First-principles data

We ran LDA on a neutral As interstitial (Asᵢ) in As1 In6 N5 (#157) (36-atom cell, from the pure elements) (remark: doubtful: it includes the strain energy of another functional's geometry) and found that its formation energy is 2.87 eV.
When the Hg2 In1 Se1(010) surface (#12) (10.2 Å film) is calculated with r²SCAN, the electron affinity is 4.37 eV.
When the B4 Sc1 V1(11-20) surface (#191) (7.6 Å film) is calculated with r²SCAN, the mean distance to the nearest neighbour is 1.951 Å, the distance between the film's outermost nuclei is 6.471 Å and the shortest distance between two atoms is 1.703 Å.
When Sn at the Si position (SnSi) (site 2 of 2) in palladium silicide (#157) (1 in 9) is calculated with MS1, the substitution energy is 0.34 eV.
When the (100) surface of RhCo8 (I4/mmm) (14.9 Å film) is calculated with r²SCAN, the surface energy is 2.57 J/m².
We ran HSE on the Rh5 W1(10-10) surface (#189) (12.2 Å film) and found that its density of states within about 0.2 eV of the Fermi level is 0.834 states/eV per atom.
We ran HSE on the As1 Cs1 H1(010) surface (#12) (11.3 Å film) and found that its distance between the film's outermost nuclei is 8.701 Å and its shortest distance between two atoms is 1.540 Å.
We ran LDA on Mg substituting for Ti in TiCoSi (P-62m) (16.7% Mg) and found that its density of states within about 0.4 eV of the Fermi level is 0.694 states/eV per atom.
When Sc5Pb3 (P63/mcm) is calculated with GGA-PBEsol, the density of states within about 0.4 eV of the Fermi level is 0.776 states/eV per atom.
When Ga2 Ge1 In2 Te5 (#8) is calculated with HSE, the density of states within about 0.4 eV of the Fermi level is 0.276 states/eV per atom.
We ran LDA on the (010) surface of Ba2AuSe (Pmmn) (13.1 Å film) and found that its density of states within about 0.2 eV of the Fermi level is 0.629 states/eV per atom.
We ran GGA-PBEsol on Al3 V5 (#119) (remark: without LO-TO splitting) and found that its highest zone-center phonon is 388 cm⁻¹.
We ran rMS-RPBEl on Al1 O4 W1 (#65) and found that its density of states within about 0.4 eV of the Fermi level is 0.185 states/eV per atom.
When Ni at the Mn position (NiMn) in B2 Co1 Mn2 (#65) (8.33% Ni) is calculated with PBEsol+DMFT, the largest lasting moment of a d shell in the paramagnet is 1.351 μB and the largest instantaneous moment of a d shell is 2.295 μB.
We ran r²SCAN on W at the Sc position (WSc) in Ga1 Pt1 Sc1 (#189) (11.1% W) and found that its lattice constant a is 7.181 Å, its lattice constant c is 3.438 Å, its mean distance from the doped site to its 11 nearest neighbours is 2.843 Å and its change in volume per atom is -1.244 %.
We ran HSE on a neutral Si antisite on the Ge site (SiGe) (site 7 of 7) in Ge7 Si5 (#6) (24-atom cell, Si-rich) (remark: doubtful: it includes the strain energy of another functional's geometry) and found that its formation energy is 0.01 eV.
We ran GGA-PBEsol on the As1 Ba2(110) surface (#225) (10.9 Å film) and found that its density of states within about 0.2 eV of the Fermi level is 0.788 states/eV per atom.
We ran OFR2 on a (0001) film of Pt2In3 (about 11 Å thick, with Sn for the outermost In) and found that its density of states within about 0.2 eV of the Fermi level is 0.506 states/eV per atom.
When the (11-20) surface of AuCu3Sn2Bi2 (P3m1) (10.7 Å film) is calculated with HSE, the work function is 4.34 eV.
When the Ag3 Au2 Pd2(110) surface (#12) (11.0 Å film) is calculated with LDA, the density of states within about 0.2 eV of the Fermi level is 0.336 states/eV per atom.
We ran r²SCAN on Ge at the C position (GeC) (next to 2 Hf and 4 Ti) in C2 Hf2 N3 Ti3 (#5) (1 in 10) and found that its substitution energy is 4.27 eV.
We ran GGA-PBEsol on As1 Mn1 Nb1 (#189) (remark: not the ground state) and found that its lattice constant a is 6.437 Å, its lattice constant c is 3.524 Å, its density is 8.776 g/cm³, its mean distance to the nearest neighbour is 2.485 Å and its shortest distance between two atoms is 2.398 Å.
When Cu4 Mn1 Se2 Te2 (#5) is calculated with r²SCAN, the density is 6.250 g/cm³, the mean distance to the nearest neighbour is 2.455 Å, the lattice constant a is 12.85 Å, the lattice constant b is 5.742 Å, the lattice constant c is 5.742 Å and the β of the conventional cell is 115.1 °.
When the aluminum sulfide(100) surface (#12) (22.3 Å film) is calculated with r²SCAN, the surface energy is 0.23 J/m².
When a neutral Al antisite on the W site (AlW) in Al1 C2 Nb2 W1 (#186) (48-atom cell) is calculated with HSE, the density of states within about 0.4 eV of the Fermi level is 0.283 states/eV per atom.
We ran HISS on the Cr1 Ir5(110) surface (#123) (3.8 Å film) (remark: doubtful: it includes the strain energy of another functional's geometry) and found that its surface energy is 3.47 J/m².
We ran DD-RSH-CAM on Pd at the Ti position (PdTi) in half-Heusler TiPtGe (1 in 8) and found that its calculated widest gap near the Fermi level is 0.719 eV.
We ran LDA+U on SrCu2O2 (I41/amd) and found that its calculated widest gap near the Fermi level is 2.059 eV and its calculated gap between filled and empty levels is 2.059 eV. When it is measured, the optical gap is 3.3 eV (tetragonal, direct, approximate).
We ran PET-OMat-S (machine-learned potential) on the Cu2 Ga1 Mg3 Y3(10-10) surface (#189) (19.3 Å film) and found that its surface energy is 1.04 J/m².
When Al3 Cu7 Ru2 (#156) is calculated with BEEF-vdW, the density of states within about 0.4 eV of the Fermi level is 0.518 states/eV per atom, the shear modulus (Hill average) is 38.14 GPa, the Young's modulus (Hill average) is 104.9 GPa, the elastic constant C11 is 246.2 GPa, the elastic constant C12 is 97.91 GPa and the elastic constant C13 is 77.58 GPa.
When a neutral Ti vacancy defect (VTi) (site 2 of 2) in Al1 Cu1 Ti6 (#187) (24-atom cell) is calculated with r²SCAN, the density of states within about 0.4 eV of the Fermi level is 1.222 states/eV per atom.
We ran PBEsol+SOC on As2 In3 P1 (#6) and found that its calculated gap between filled and empty levels is 0.000 eV.